Simulation summary

## Ga₂Ge₂O₇ in P-1, #2
r²SCAN results
depth of the self-trapped hole's level: 1.97 eV
hole self-trapping energy: 0.82 eV

## ordered In₀.₅Al₀.₅Cl₂ in I4₁/a, #88
r²SCAN results
depth of the self-trapped hole's level: 2.45 eV
hole self-trapping energy: 0.99 eV

## H₂KS₃ in P1, #1
r2SCAN+rVV10 results
depth of the self-trapped hole's level: 1.50 eV
hole self-trapping energy: 0.60 eV

## B₂FLi₆O₆Rb in Pnma, #62
r²SCAN results
depth of the self-trapped hole's level: 2.62 eV
hole self-trapping energy: 1.01 eV

## Sm(HSeO3)(SeO3)·2H2O in P212121
r2SCAN+rVV10 results
depth of the self-trapped hole's level: 2.79 eV
hole self-trapping energy: 1.15 eV

## SrIn2O4 in Pnma
r²SCAN results
depth of the self-trapped hole's level: 1.35 eV
hole self-trapping energy: 0.47 eV

## Ca₂O₃Zn in Cmc2₁, #36
r²SCAN results
depth of the self-trapped hole's level: 1.32 eV
hole self-trapping energy: 0.57 eV

## F₅P in P6₃/mmc, #194
r2SCAN+rVV10 results
depth of the self-trapped hole's level: 5.67 eV
hole self-trapping energy: 1.92 eV

## ordered Sr₂Ca₃O₁₃P₃ in P-1, #2
r²SCAN results
depth of the self-trapped hole's level: 3.23 eV
hole self-trapping energy: 1.62 eV

## triclinic MoO₄Zn
r²SCAN results
depth of the self-trapped hole's level: 0.93 eV
hole self-trapping energy: 0.39 eV

## Ba₇F₁₂I₂ in I4/mmm, #139
r2SCAN+rVV10 results
depth of the self-trapped hole's level: 1.53 eV
hole self-trapping energy: 0.50 eV
hole hopping barrier: 0.08 eV

## ordered Mg₀.₅Zn₀.₅Al₂O₄ in Pmma, #51
r²SCAN results
depth of the self-trapped hole's level: 1.13 eV
hole self-trapping energy: 0.41 eV

## CaSnO3 in Pnma
r²SCAN results
depth of the self-trapped hole's level: 1.68 eV
hole self-trapping energy: 0.58 eV

## Na2BeSiSe4 in C2/c
r²SCAN results
depth of the self-trapped hole's level: 1.46 eV
hole self-trapping energy: 0.53 eV

## Ga₃Ge₃HNa₄O₁₃ in Cc, #9
r²SCAN results
depth of the self-trapped hole's level: 3.05 eV
hole self-trapping energy: 1.54 eV

## Na₅O₄Tl in Pbca, #61
r²SCAN results
depth of the self-trapped hole's level: 1.39 eV
hole self-trapping energy: 0.55 eV

## LiSc8(NH)(NH2)3F20 in P1
r²SCAN results
depth of the self-trapped hole's level: 3.04 eV
hole self-trapping energy: 1.51 eV

## Bi₂GeO₅ in Cmc2₁, #36
r²SCAN results
depth of the self-trapped hole's level: 1.16 eV
hole self-trapping energy: 0.38 eV

## O₂Zr in Pca2₁, #29
r²SCAN results
depth of the self-trapped hole's level: 1.51 eV
hole self-trapping energy: 0.52 eV

## beta-Ga₂O₃ in C2/m, #12
r²SCAN results
depth of the self-trapped hole's level: 1.84 eV
hole self-trapping energy: 0.68 eV
depth of the level of a hole self-trapped on O: 1.84 eV

## O₈Si₃Sr₂ in P2₁, #4
r²SCAN results
depth of the self-trapped hole's level: 2.88 eV
hole self-trapping energy: 1.26 eV
depth of the level of a hole self-trapped on O: 2.88 eV

## LiTeOF5 in P-1
r2SCAN+rVV10 results
depth of the self-trapped hole's level: 2.90 eV
hole self-trapping energy: 1.32 eV

## TmCuO2 in R-3m
r²SCAN results
depth of the self-trapped hole's level: 0.63 eV
hole self-trapping energy: 0.07 eV

## AsF₁₀K₂Sb in P1, #1
r2SCAN+rVV10 results
depth of the self-trapped hole's level: 3.74 eV
hole self-trapping energy: 1.63 eV